Simulation summary

Ti4V3MoN4 [Pmm2], +3% biaxial strain in the (010) plane, other dimensions held / PET-MAD-S 1.6 (machine-learned potential) / energy relative to the unstrained cell: 31.01 meV/atom / mean in-plane stress, positive in tension: 13.27 GPa
monoclinic CoPdNi2Ge4 [Pm], -3.6% biaxial strain parallel to (001) / PET-OMat-S (machine-learned potential) / energy relative to the unstrained cell: 22.79 meV/atom / mean in-plane stress, positive in tension: -7.157 GPa
monoclinic HfZr2Ti3N6 [Cm], +3% biaxial strain parallel to (001) / MACE-MPA-0 (machine-learned potential) / energy relative to the unstrained cell: 28.76 meV/atom / mean in-plane stress, positive in tension: 13.44 GPa
famatinite Cu3SbS4 [I-42m], +1.5% biaxial strain in the (001) plane, other dimensions held / DFT-r2SCAN / energy relative to the unstrained cell: 4.058 meV/atom / mean in-plane stress, positive in tension: 2.328 GPa
orthorhombic Cu4PdNiSn2 [Pmm2], -2% biaxial strain parallel to (001) / MACE-MPA-0 (machine-learned potential) / energy relative to the unstrained cell: 6.710 meV/atom / mean in-plane stress, positive in tension: -3.760 GPa
cubic manganese chromite [F-43m], -1% biaxial strain parallel to (001) / rigid-ion Morse (force field) / energy relative to the unstrained cell: 1.211 meV/atom / mean in-plane stress, positive in tension: -1.785 GPa
trigonal SnSi2 [P3m1], -2.4% biaxial strain parallel to (0001) / DFT-PBE (remark: doubtful) / energy relative to the unstrained cell: 13.32 meV/atom
wurtzite gallium(III) phosphide [P63mc], +2% biaxial strain parallel to (10-10) / DFT (LDA) / energy relative to the unstrained cell: 9.164 meV/atom / mean in-plane stress, positive in tension: 3.643 GPa
orthorhombic ordered BaZr0.5Ti0.5O3 [Amm2], (001) plane strained biaxially by +3%, remaining dimensions unchanged / PET-OMAD-S (machine-learned potential) / energy relative to the unstrained cell: 24.57 meV/atom / mean in-plane stress, positive in tension: 8.799 GPa
trigonal Mn3Co6Ga2Ge [P-3m1], uniaxial [11-20] strain of -4.5% / MACE-MPA-0 (machine-learned potential) / energy relative to the unstrained cell: 16.36 meV/atom / uniaxial stress, positive in tension: -8.816 GPa
trigonal ordered In0.5Ga0.5N [P3m1], (10-10) plane strained biaxially by +1.5%, remaining dimensions unchanged / DFT-PBE / energy relative to the unstrained cell: 6.086 meV/atom / mean in-plane stress, positive in tension: 4.711 GPa
monoclinic TaW3Ag [Cm], +2% axial strain along [001] at fixed cross-section / EAM (force field) / energy relative to the unstrained cell: 7.733 meV/atom / uniaxial stress, positive in tension: 7.124 GPa
rhombohedral ordered In0.5GaAl0.5O3 [R3], uniaxial [0001] strain of +3% / MACE-MPA-0 (machine-learned potential) / energy relative to the unstrained cell: 6.947 meV/atom / uniaxial stress, positive in tension: 7.305 GPa
rhombohedral La2PbHfO6 [R-3], -1.5% biaxial strain parallel to (0001) / PET-MAD-S 1.6 (machine-learned potential) / energy relative to the unstrained cell: 6.165 meV/atom / mean in-plane stress, positive in tension: -4.109 GPa
hexagonal TiCu [P-6m2], (0001) plane strained biaxially by -2.4%, remaining dimensions unchanged / MACE-MPA-0 (machine-learned potential) / energy relative to the unstrained cell: 16.30 meV/atom / mean in-plane stress, positive in tension: -8.086 GPa
double perovskite Ba2CoWO6, (001) plane strained biaxially by +1.5%, remaining dimensions unchanged / PET-OMat-S (machine-learned potential) / energy relative to the unstrained cell: 4.715 meV/atom / mean in-plane stress, positive in tension: 3.504 GPa
hexagonal molybdenum phosphide [P-6m2], +2% biaxial strain parallel to (0001) / SevenNet-0 (machine-learned potential) / energy relative to the unstrained cell: 7.518 meV/atom / mean in-plane stress, positive in tension: 4.078 GPa
RuCoSi2 [P4/mmm], +3% biaxial strain in the (001) plane / SevenNet-l3i5 (machine-learned potential) / energy relative to the unstrained cell: 9.927 meV/atom / mean in-plane stress, positive in tension: 5.438 GPa
monoclinic ordered Si0.375Ge0.625 [Cm], +1.5% biaxial strain parallel to (001) / DFT (LDA) / energy relative to the unstrained cell: 4.999 meV/atom / mean in-plane stress, positive in tension: 2.499 GPa
KLaTi2O6 [I-42m], +3% biaxial strain in the (001) plane / DFT-PBEsol / energy relative to the unstrained cell: 21.00 meV/atom / mean in-plane stress, positive in tension: 9.196 GPa
Mg4TiSnO8 [F-43m], +1.5% shear strain between [110] and [001] / DFT-PBEsol / energy relative to the unstrained cell: 0.710 meV/atom / shear stress: 1.404 GPa
Ge3Si [P3m1], +1.5% biaxial strain in the (0001) plane / DFT-PBEsol / energy relative to the unstrained cell: 5.306 meV/atom / mean in-plane stress, positive in tension: 2.491 GPa
hexagonal NiCu [P-6m2], -1% biaxial strain parallel to (0001) / PET-OMat-S (machine-learned potential) / energy relative to the unstrained cell: 2.671 meV/atom / mean in-plane stress, positive in tension: -3.929 GPa
tetragonal ordered In0.25Ga0.25Al0.5N [I-4], uniaxial [100] strain of +2.4% / r²SCAN+D3(BJ)-ATM / energy relative to the unstrained cell: 3.577 meV/atom / uniaxial stress, positive in tension: 4.225 GPa
rhombohedral ordered AlAs0.5Sb0.5 [R3m], uniaxial [11-20] strain of -1% / DFT-r2SCAN / energy relative to the unstrained cell: 0.821 meV/atom / uniaxial stress, positive in tension: -1.002 GPa
orthorhombic SnWO5 [Amm2], +2% biaxial strain parallel to (010) / DFT-r2SCAN / energy relative to the unstrained cell: 14.63 meV/atom / mean in-plane stress, positive in tension: 8.131 GPa
rhombohedral ordered In0.4Al0.6As0.8Sb0.2 [R3m], uniaxial [11-20] strain of -0.8% / MACE-MPA-0 (machine-learned potential) / energy relative to the unstrained cell: 0.358 meV/atom / uniaxial stress, positive in tension: -0.536 GPa
orthorhombic Fe4CoPdNi2 [Amm2], (001) plane strained biaxially by +4.5%, remaining dimensions unchanged / EAM (force field) / energy relative to the unstrained cell: 41.39 meV/atom / mean in-plane stress, positive in tension: 11.31 GPa
trigonal ordered Mg0.5Zn0.5O [P3m1], uniaxial [0001] strain of -1% / rigid-ion Morse (force field) / energy relative to the unstrained cell: 0.241 meV/atom / uniaxial stress, positive in tension: -0.626 GPa
rhombohedral ordered Cd0.6Hg0.4S0.6Se0.4 [R3m], (0001) plane strained biaxially by -1.5%, remaining dimensions unchanged / DFT-r2SCAN / energy relative to the unstrained cell: 4.911 meV/atom / mean in-plane stress, positive in tension: -2.008 GPa
cubic cesium hexabromoselenate [Fm-3m], +2.4% axial strain along [111] at fixed cross-section / PBE+D3 / energy relative to the unstrained cell: 1.451 meV/atom / uniaxial stress, positive in tension: 0.510 GPa
AgAu2Sn [Pmm2], +3.6% uniaxial strain along [010], other dimensions held / DFT (LDA) (remark: doubtful: the k-mesh, or the interpolation on it, may be too coarse) / energy relative to the unstrained cell: 11.88 meV/atom / uniaxial stress, positive in tension: 5.295 GPa